Simulation summary

La3Co2Si2N3 [I4/mmm] by r²SCAN → states at the Fermi level 0.35 per eV per atom
VNiRuAl [F-43m] by r²SCAN → states at the Fermi level 0.21 per eV per atom
Ba₅PdAg [P2₁/m] by r²SCAN → states at the Fermi level 0.61 per eV per atom
Ta2Se8I [I422] by r2SCAN+rVV10 → states at the Fermi level 0.081 per eV per atom
YAm₄O₉ [Imm2] by r²SCAN → states at the Fermi level 0.58 per eV per atom
CaMg₂Ag₃ [P4/mmm] by r²SCAN → states at the Fermi level 0.38 per eV per atom
Sc₂CrIr₅B₂ [P4/mbm] by r²SCAN → states at the Fermi level 0.18 per eV per atom
V₃As₂ [C2/m] by r²SCAN → states at the Fermi level 0.46 per eV per atom